Simulation summary

Formula  Space group  Case  Method  Remark  Result
La3Al2I2  P-1  -  vdW-DF3-opt2  -  N(E) within ~0.4 eV of E_F 0.650 states/eV per atom
TiPt3Te8  P-3m1  neutral Te vacancy (site 1 of 4), 36-atom cell  optPBE-vdW  -  N(E) within ~0.4 eV of E_F 0.522 states/eV per atom
orthorhombic distrontium cuprate  No. 71  cadmium incorporated on the strontium sublattice, substituted fraction x = 1/10  PBEsol  -  N(E) within ~0.4 eV of E_F 0.128 states/eV per atom
orthorhombic SrPtAgGa2  No. 67  -  LDA  -  N(E) within ~0.4 eV of E_F 0.520 states/eV per atom
hexagonal Ta4AlC3  No. 194  iron incorporated on the tantalum sublattice (3-fold site), 4.17% Fe doping  HSE06  -  N(E) within ~0.4 eV of E_F 0.225 states/eV per atom
hexagonal Nb2Cu3Al  No. 194  hafnium incorporated on the niobium sublattice, substituted fraction x = 1/12  r2SCAN+rVV10  -  N(E) within ~0.4 eV of E_F 0.740 states/eV per atom; spin polarisation in the vicinity of the Fermi level -38.10 %; total spin moment per cell 11.05 Bohr magnetons; largest local magnetic moment (spin contribution) 0.829 Bohr magnetons
rhombohedral La2Rh3Ge  No. 166  arsenic incorporated on the germanium sublattice, substituted fraction x = 1/4  PBEsol  -  N(E) within ~0.4 eV of E_F 0.545 states/eV per atom
orthorhombic La2Pt3IrSn4  No. 21  neutral vacancy on the lanthanum sublattice, 30 atoms per supercell  r2SCAN  -  N(E) within ~0.4 eV of E_F 0.528 states/eV per atom
monoclinic Hf4Zr4CN7  No. 8  neutral oxygen in an interstitial position, 48 atoms per supercell  v2-sregTM  -  N(E) within ~0.4 eV of E_F 0.278 states/eV per atom
ZrFe  Pm-3m  neutral H interstitial, 32-atom cell  PBEsol  -  N(E) within ~0.4 eV of E_F 0.654 states/eV per atom; spin polarisation in the vicinity of the Fermi level 1.01 %; largest local magnetic moment (spin contribution) 0.500 Bohr magnetons
trigonal PdAuAgSn2  No. 156  -  r2SCAN+SOC  -  N(E) within ~0.4 eV of E_F 0.319 states/eV per atom
TiTaC2  I41/amd  Si substituting for C, 1 in 16  r2SCAN  -  N(E) within ~0.4 eV of E_F 0.283 states/eV per atom
trigonal discandium carbide  No. 164  vanadium incorporated on the scandium sublattice, substituted fraction x = 1/18  HSE06  -  N(E) within ~0.4 eV of E_F 0.629 states/eV per atom
tetragonal K2AuBr4  No. 123  neutral vacancy on the bromine sublattice, 28 atoms per supercell  PBEsol  -  N(E) within ~0.4 eV of E_F 0.257 states/eV per atom
monoclinic Sb8Te3  No. 12  iodine incorporated on the tellurium sublattice (6-fold site), substituted fraction x = 1/9  r2SCAN  -  N(E) within ~0.4 eV of E_F 0.314 states/eV per atom
cubic Mn3CoSi  No. 198  -  HSE06  -  N(E) within ~0.4 eV of E_F 0.278 states/eV per atom; spin polarisation in the vicinity of the Fermi level 13.12 %; largest local magnetic moment (spin contribution) 3.627 Bohr magnetons
tetragonal WRhPt14  No. 123  -  TPSS  -  N(E) within ~0.4 eV of E_F 1.203 states/eV per atom
tetragonal LaAg2O4  No. 88  neutral native oxygen interstitial, 28 atoms per supercell  HSE06  -  N(E) within ~0.4 eV of E_F 0.247 states/eV per atom
VPt12Pd3  P4/mmm  Au substituting for Pt (site 3 of 5), 8.33% Au  r2SCAN  -  N(E) within ~0.4 eV of E_F 1.268 states/eV per atom
Hf6IrSb2  P31m  Bi substituting for Sb, 1 in 6  r2SCAN+SOC  -  N(E) within ~0.4 eV of E_F 0.574 states/eV per atom
Zr10AlSn5  Amm2  far pair  r2SCAN+SOC  -  N(E) within ~0.4 eV of E_F 0.566 states/eV per atom
orthorhombic NiCu5  No. 38  neutral copper on the nickel site, 36 atoms per supercell  r2SCAN  -  N(E) within ~0.4 eV of E_F 0.448 states/eV per atom
Ta5MoC5  P1  -  HSE06  -  N(E) within ~0.4 eV of E_F 0.277 states/eV per atom
tetragonal CaMg2Au2  No. 139  lithium incorporated on the magnesium sublattice, substituted fraction x = 1/10  r2SCAN  -  N(E) within ~0.4 eV of E_F 0.404 states/eV per atom
TaSn2PtSe8  P3m1  Ga substituting for Sn (site 2 of 2), 25% Ga  optB86b-vdW  -  N(E) within ~0.4 eV of E_F 0.354 states/eV per atom
Ti4GaGeN2  P-6m2  Sn substituting for Ga, 1 in 4  v2-sregTM  -  N(E) within ~0.4 eV of E_F 0.504 states/eV per atom
hexagonal CrRh3  No. 187  nickel incorporated on the rhodium sublattice (next to 3 Cr and 9 Rh), substituted fraction x = 1/27  HISS  doubtful: the cells may differ in a second way, such as a distortion that only some of them made, so their differences needn't come from the stated change  N(E) within ~0.4 eV of E_F 0.650 states/eV per atom
tetragonal ScCu5Sn2  No. 123  hafnium incorporated on the scandium sublattice, substituted fraction x = 1/4  HSE06  -  N(E) within ~0.4 eV of E_F 0.246 states/eV per atom
hexagonal FePt5  No. 189  zinc incorporated on the iron sublattice, substituted fraction x = 1/6  r2SCAN+rVV10  -  N(E) within ~0.4 eV of E_F 0.910 states/eV per atom; spin polarisation in the vicinity of the Fermi level -15.17 %; total spin moment per cell 27.49 Bohr magnetons; largest local magnetic moment (spin contribution) 3.558 Bohr magnetons
hexagonal TiCoSi  No. 189  indium incorporated on the titanium sublattice, substituted fraction x = 1/9  r2SCAN  doubtful: the average over energy may be far from the value at the Fermi level itself, and can even change the other way  N(E) within ~0.4 eV of E_F 0.645 states/eV per atom
tetragonal NbMo4Pt2Cu  No. 115  neutral niobium on the platinum site, 32 atoms per supercell  r2SCAN  -  N(E) within ~0.4 eV of E_F 0.714 states/eV per atom
trigonal V6Ge2P  No. 157  neutral vacancy on the germanium sublattice, 27 atoms per supercell  HSE06  -  N(E) within ~0.4 eV of E_F 0.487 states/eV per atom